With r²SCAN+rVV10, we obtain for a surface Si atom (bonded to 3 Si, and to C of the adsorbate; 0.3 Å below the adsorbate-free surface's top heavy atom) beside intact adsorbed CoCp(CO)2 on adsorbate-free Si(100) with buckled Si-Si dimers in a p(2×2) arrangement (at a coverage of 0.85/nm²) (remark: partly dissociated, with a bond stretched by over 18%) a shortest Si–Si bond length of 2.36 angstrom, a longest Si-Si bond distance of 2.37 angstrom and a surface–adsorbate Si–C bond length of 1.91 angstrom.